Simulation summary

tetragonal FePd2Cu(100) surface (I4/mmm), 9.7 Å film; TASK; total magnetic moment per atom 1.0 μB per atom
NiGaF6 (R-3), (10-10) surface, 4.2 Å film; r2SCAN (remark: doubtful); total magnetic moment per atom 0.3 μB per atom
tetragonal MgNi4Ag4 (I4/mmm); BEEF-vdW; total magnetic moment per atom 0.1 μB per atom
orthorhombic K2VCl3F(010) surface (Immm), 9.8 Å film; LDA+U (remark: not the ground state); total magnetic moment per atom 0.4 μB per atom
tetragonal TbNi2Ge2 (I4/mmm); PBEsol; total magnetic moment per atom 1.2 μB per atom
trigonal FeNiTe (P-3m1), 2D sheet, 2 layers; HSEsol; total magnetic moment per atom 1.2 μB per atom
tetragonal CoNi2Cu(100) surface (I4/mmm), 7.0 Å film; r2SCAN; total magnetic moment per atom 0.8 μB per atom
Ta2Nb5, (0001) thin film, about 13 Å thick ({111} on the underlying cubic axes), with V for the outermost Ta; r2SCAN; total magnetic moment per atom 0.3 μB per atom
Ni5O8 (C2/m), (100) surface, 13.5 Å film; PBEsol (remark: not the ground state); total magnetic moment per atom 0.2 μB per atom
trigonal Sr3HfFe2O9 (P-3m1); HSE06; total magnetic moment per atom 0.5 μB per atom
Ni3GeSi2, (001) thin film, about 8 Å thick ({101} on the underlying tetragonal axes), with Co for the outermost Ni; r2SCAN; total magnetic moment per atom 0.2 μB per atom
CuCrS2 (R3m), (11-20) surface, 3.5 Å film; WC; total magnetic moment per atom 0.8 μB per atom
tetragonal MnPt2Al(110) surface (P4/mmm), 8.0 Å film; HSE06 (remark: not the ground state); total magnetic moment per atom 1.1 μB per atom
trigonal UV2O6(11-20) surface (P-31m), 4.9 Å film; PBEsol; total magnetic moment per atom 0.0 μB per atom
tetragonal MnCo3Al2(101) surface (P4/mmm), 10.7 Å film; PBEsol; total magnetic moment per atom 0.8 μB per atom
hexagonal Y2Fe3Al (P63/mmc); r2SCAN+rVV10; total magnetic moment per atom 0.9 μB per atom
cubic UCo(110) surface (I213), 8.8 Å film; SOGGA; total magnetic moment per atom 0.2 μB per atom
Hf2CrN3 (Immm), (001) surface, 18.4 Å film; r2SCAN; total magnetic moment per atom 0.5 μB per atom
tetragonal Ir2NiO6(001) surface (P42/mnm), 18.5 Å film; BEEF-vdW; total magnetic moment per atom 0.2 μB per atom
cubic PrVO3 (Pm-3m); HSE06; total magnetic moment per atom 0.5 μB per atom
monoclinic MnGeCl4 (C2/m), 2D sheet, 2 layers; HSE06; total magnetic moment per atom 0.8 μB per atom
holmium orthophosphate (HoPO4), (110) thin film, about 10 Å thick, with S for the outermost O; r2SCAN; total magnetic moment per atom 0.7 μB per atom
tetragonal CoNi4(101) surface (I4/m), 8.8 Å film; PBEsol; total magnetic moment per atom 0.9 μB per atom
tetragonal CoCu3Al(110) surface (I4mm), 3.8 Å film; LDA; total magnetic moment per atom 0.4 μB per atom
tetragonal LaCoBC (P4/nmm); r2SCAN; total magnetic moment per atom 0.2 μB per atom
Fe2PtAu (P4/mmm); r2SCAN; total magnetic moment per atom 1.7 μB per atom
rhombohedral BaIrNiCu(11-20) surface (R3m), 4.2 Å film; HISS; total magnetic moment per atom 0.3 μB per atom
tetragonal Mn2IrRh2PtAl2 (P-4m2); WC; total magnetic moment per atom 1.1 μB per atom
orthorhombic PdCrO4(010) surface (Cmmm), 9.5 Å film; TM; total magnetic moment per atom 0.2 μB per atom
monoclinic Ag4MnCoAl2S8 (C2); optPBE-vdW; total magnetic moment per atom 0.4 μB per atom
orthorhombic Mo3PbO8 (Immm); r2SCAN; total magnetic moment per atom 0.3 μB per atom
orthorhombic Ni2Pd2Cu (Cmcm); PBEsol+SOC; total magnetic moment per atom 0.4 μB per atom